Calculated properties

formula	symmetry	theory	result	observed
Tl3Bi3Te2Se4	P-3m1	r2SCAN	mass density 7.86 g/cm3; energy relative to competing phases 9 meV/atom; cohesive energy 2.76 eV per atom	-
Zr2SnC MAX phase	-	PBEsol, quasi-harmonic to first order	orientationally averaged linear TEC α at T = 300 K (GGA-PBEsol) 7.4 10⁻⁶/K; average linear thermal expansion coefficient from 300 to 1000 K calculated with PBEsol 8.2 10⁻⁶/K; mode-averaged Grüneisen parameter at 300 K calculated with the PBEsol functional 1.50; αV BT (300 K, PBEsol) 3.03 MPa/K	linear thermal expansion coefficient 8.3 10⁻⁶/K (211 MAX phase, polycrystal, dilatometry)
ScB3O6	Ibam	r2SCAN	optical dielectric constant 3.41	-
intermetallic SrHg2In2	I4/mmm	r2SCAN	r2SCAN superconducting gap anisotropy on the Fermi surface 27 %; intrinsic coherence length ξ0 from r²SCAN 834 nm; r2SCAN London penetration depth λL in the clean limit 43 nm; λep⟨(ħω)²⟩ with the r²SCAN functional 41 meV²; ω_log (r2SCAN) 5.8 meV	-